{"formula": "Mn2FeAl3", "sg": "P4/mmm", "case": "Pb on the Al site (13-fold site), substituted fraction x = 1/12", "xc": "TM", "average DOS within approximately ±0.4 eV of the Fermi level [states/eV per atom]": 0.719, "spin polarisation near the Fermi level [%]": -26.40, "net spin magnetisation per cell [Bohr magnetons]": 21.4, "largest single-site spin moment (m_max) [Bohr magnetons]": 2.765}
{"formula": "MgPd6Ag5", "sg": "C2/m", "xc": "EV93", "average DOS within approximately ±0.4 eV of the Fermi level [states/eV per atom]": 0.442}
{"formula": "CrAg3Se4", "sg": "P-43m", "xc": "vdW-DF", "average DOS within approximately ±0.4 eV of the Fermi level [states/eV per atom]": 0.541, "spin polarisation near the Fermi level [%]": 43.59, "largest single-site spin moment (m_max) [Bohr magnetons]": 1.836}
{"formula": "Cr2Co", "sg": "I4/mmm", "case": "Rh on the Co site, substituted fraction x = 1/9", "xc": "v2-sregTM", "average DOS within approximately ±0.4 eV of the Fermi level [states/eV per atom]": 0.925}
{"formula": "NbAu2", "sg": "P6/mmm", "case": "Cd on the Au site, substituted fraction x = 1/18", "xc": "hybrid DFT (HSE06)", "average DOS within approximately ±0.4 eV of the Fermi level [states/eV per atom]": 0.300}
{"formula": "CaNiSb2", "sg": "P4/nmm", "case": "neutral Sb vacancy (4-fold site), 32-atom cell", "xc": "DFT (LDA)", "average DOS within approximately ±0.4 eV of the Fermi level [states/eV per atom]": 0.622}
{"formula": "YFeB", "sg": "P4/nmm", "case": "neutral Y-on-Fe antisite, cell size N_atoms = 24", "xc": "DFT-PBEsol", "average DOS within approximately ±0.4 eV of the Fermi level [states/eV per atom]": 0.897, "spin polarisation near the Fermi level [%]": -17.53, "net spin magnetisation per cell [Bohr magnetons]": 6.111, "largest single-site spin moment (m_max) [Bohr magnetons]": 1.514}
{"formula": "Y2Ni4AuAs3", "sg": "P-4m2", "case": "neutral Ni vacancy (site 2 of 3), 30-atom cell", "xc": "hybrid DFT (HSE06)", "average DOS within approximately ±0.4 eV of the Fermi level [states/eV per atom]": 0.396}